First-principles data

A neutral C interstitial in Si11C [P-4m2] (48-atom cell) was studied in hybrid DFT (HSE06), where its average DOS within approximately ±0.4 eV of the Fermi level equals 0.054 states/eV per atom.

Neutral V(Ti) in HfTi4N4 [No. 87] (supercell size: 36 atoms) was studied in hybrid DFT (HSE06), where its average DOS within approximately ±0.4 eV of the Fermi level equals 0.306 states/eV per atom.

ZrTiPd2Cu2In2 [No. 115] was studied in hybrid DFT (HSE06), where its average DOS within approximately ±0.4 eV of the Fermi level equals 0.340 states/eV per atom.

B(C) (site 2 of 2) in Si7C [No. 8] (site fraction 1/4) was studied in MS-B86bl, where its average DOS within approximately ±0.4 eV of the Fermi level equals 0.098 states/eV per atom.

Zr5N2 [No. 2] was studied in HISS, where its average DOS within approximately ±0.4 eV of the Fermi level equals 0.425 states/eV per atom.

Within DFT (r2SCAN), Pt3Cu16Au2Zn3 [P1] (middle pair) is found to have an average DOS within approximately ±0.4 eV of the Fermi level of 0.330 states/eV per atom.

Within TM, TaMnB4 [No. 191] is found to have an average DOS within approximately ±0.4 eV of the Fermi level of 0.296 states/eV per atom and a largest on-site spin moment of 2.424 μ_B.

Within AM05, Sr2PdAg3Zn4 [No. 115] is found to have an average DOS within approximately ±0.4 eV of the Fermi level of 0.474 states/eV per atom.

Eu(Sr) (next to 4 Rh and 4 Si) in Sr2Rh2GeSi [No. 99] (site fraction 1/8) was studied in PBEsol+U, where its average DOS within approximately ±0.4 eV of the Fermi level equals 0.527 states/eV per atom, its spin polarisation of the electronic states near the Fermi level equals -0.41 %, its total magnetization of the cell equals 7.268 μ_B and its largest on-site spin moment equals 6.751 μ_B.

MgAl11N8As4 [No. 156] (mid pair) was studied in DFT (r2SCAN), where its average DOS within approximately ±0.4 eV of the Fermi level equals 0.080 states/eV per atom and its binding energy Eb of the defect pair (negative for attraction) equals 0.848 eV.

NbTi3O8 [No. 8] was studied in WC, where its average DOS within approximately ±0.4 eV of the Fermi level equals 0.545 states/eV per atom.

Within DFT-PBEsol, neutral V(Al) (site 1 of 9) in PtNiAl3 [No. 156] (supercell size: 45 atoms) is found to have an average DOS within approximately ±0.4 eV of the Fermi level of 0.283 states/eV per atom.

Within rVV10, Hf2TaS5Te [No. 156] is found to have an average DOS within approximately ±0.4 eV of the Fermi level of 0.364 states/eV per atom.

Sc5As4S [No. 87] was studied in hybrid DFT (HSE06), where its average DOS within approximately ±0.4 eV of the Fermi level equals 0.193 states/eV per atom.

Neutral V(Nb) (next to 12 Co, 1 Nb and 3 Ta) in TaNb2WCo8 [No. 156] (supercell size: 36 atoms) was studied in DFT (r2SCAN), where its average DOS within approximately ±0.4 eV of the Fermi level equals 1.058 states/eV per atom, its spin polarisation of the electronic states near the Fermi level equals -25.88 %, its total magnetization of the cell equals 38.88 μ_B and its largest on-site spin moment equals 1.727 μ_B.

Ta3Co6AsP5 [No. 12] (closely spaced dopants) was studied in r²SCAN+rVV10, where its average DOS within approximately ±0.4 eV of the Fermi level equals 0.556 states/eV per atom.

FePtPdNi5 [No. 47] was studied in r²SCAN+rVV10, where its average DOS within approximately ±0.4 eV of the Fermi level equals 0.878 states/eV per atom, its spin polarisation of the electronic states near the Fermi level equals -64.96 % and its largest on-site spin moment equals 3.261 μ_B.

Mg(Mn) in MnFeRh4Al2 [No. 123] (site fraction 1/4) was studied in DFT-PBEsol, where its average DOS within approximately ±0.4 eV of the Fermi level equals 0.480 states/eV per atom, its spin polarisation of the electronic states near the Fermi level equals -16.33 %, its total magnetization of the cell equals 30.82 μ_B and its largest on-site spin moment equals 3.598 μ_B.

Within hybrid DFT (HSE06), Ru5AuGa6 [No. 71] is found to have an average DOS within approximately ±0.4 eV of the Fermi level of 0.252 states/eV per atom.

Within r²SCAN+D3(BJ)-ATM, SrAu4As2 [No. 136] is found to have an average DOS within approximately ±0.4 eV of the Fermi level of 0.255 states/eV per atom.

Within vdW-DF-C09, Sr(Ca) in BaCaAg2Zn2 [No. 12] (site fraction 1/4) is found to have an average DOS within approximately ±0.4 eV of the Fermi level of 0.647 states/eV per atom.

Within DFT (r2SCAN), CaLaSe2 [No. 123] is found to have an average DOS within approximately ±0.4 eV of the Fermi level of 0.350 states/eV per atom.

PdNi2Ge2Si [No. 99] was studied in DFT (LDA), where its average DOS within approximately ±0.4 eV of the Fermi level equals 0.454 states/eV per atom.

P(Si) (next to 2 Ge and 2 Si) in Sn5Ge3Si4 [No. 6] (site fraction 1/8) was studied in DFT (r2SCAN), where its average DOS within approximately ±0.4 eV of the Fermi level equals 0.152 states/eV per atom.

Within hybrid DFT (HSE06), Ti(Y) (site 1 of 2) in Y6AsN2S2 [No. 12] (site fraction 1/24) is found to have an average DOS within approximately ±0.4 eV of the Fermi level of 0.338 states/eV per atom.

Cd(Cu) in CsUCuS3 [No. 63] (25% Cd doping) was studied in DFT-PBEsol, where its average DOS within approximately ±0.4 eV of the Fermi level equals 1.021 states/eV per atom, its spin polarisation of the electronic states near the Fermi level equals 97.31 %, its total magnetization of the cell equals 9 μ_B and its largest on-site spin moment equals 1.923 μ_B.

Within DFT (LDA), a neutral Au vacancy in SrAuSbSe3 [P21/m] (24-atom cell) is found to have an average DOS within approximately ±0.4 eV of the Fermi level of 0.117 states/eV per atom.

Y substituting for Pt in Pt3In2 [P63/mmc] (1 in 24) was studied in hybrid DFT (HSE06), where its average DOS within approximately ±0.4 eV of the Fermi level equals 0.218 states/eV per atom.

Within mBEEF, SnGe11 [No. 25] is found to have an average DOS within approximately ±0.4 eV of the Fermi level of 0.026 states/eV per atom.

Ge(Ga) in Sr2RuGa6 [No. 147] (site fraction 1/18) was studied in DFT-PBEsol, where its average DOS within approximately ±0.4 eV of the Fermi level equals 0.437 states/eV per atom.

CoMn [No. 221] was studied in AM05, where its average DOS within approximately ±0.4 eV of the Fermi level equals 1.008 states/eV per atom, its spin polarisation of the electronic states near the Fermi level equals 68.74 % and its largest on-site spin moment equals 2.649 μ_B.

Ga substituting for Si (next to 3 Co, 3 Mo, 1 Ru and 3 Si) in Mo3RuCo2Si3 [P3m1] (1 in 12) was studied in DFT (r2SCAN), where its average DOS within approximately ±0.4 eV of the Fermi level equals 0.538 states/eV per atom.